Crystal  Case  Functional  Remark  Result
otherwise chlorine-covered silicon (001)-(2×1) surface  reaction Ge2H6(g) → GeH3* + GeH3* (dissociative adsorption) at the two atoms of one dimer (bare Si and bare Si), 2.36 nm² cell  transition-state theory on HSE06-D3(BJ)//r²SCAN+rVV10 with a ωB97M-V cluster correction  r2SCAN+rVV10 missed its lab check on barriers; a lower path may exist  log10 of the rate constant in s⁻¹ from the adsorbed state at 800 °C 8.0; log10 of the rate constant in s⁻¹ from the adsorbed state at 1000 °C 8.8
otherwise clean Si(001)-2×1, with its top two layers of Ge  reaction Cl* + H* → HCl(g) (recombinative desorption) at the two atoms of one dimer (Ge-Cl and Ge-H), 2.36 nm² cell  transition-state theory on RPBE//r²SCAN+rVV10  r2SCAN+rVV10 missed its lab check on barriers; the products lie above the transition state  log10 k (k in s⁻¹) at 400 °C 2.8; log10 k (k in s⁻¹) at 600 °C 5.2; log10 k (k in s⁻¹) at 800 °C 6.7; log10 k (k in s⁻¹) at 1000 °C 7.8
low-cristobalite SiO2(101) with 4.9 single silanol groups per square nanometre  reaction O-Si(SiCl3)Cl2* + H2O → O-Si(SiCl3)Cl(OH)* + HCl (co-reactant's ligand exchange; following O-H* + Si2Cl6 → O-Si(SiCl3)Cl2* + HCl; the grafted Si is bonded to one O of the surface; SiCl3 = trichlorosilyl), 1.63 nm² cell  transition-state theory on rev-vdW-DF2//r²SCAN+rVV10  r2SCAN+rVV10 missed its lab check on barriers  log10 of the rate constant in s⁻¹ from the adsorbed state at 300 °C 7.5; log10 of the rate constant in s⁻¹ from the adsorbed state at 400 °C 8.2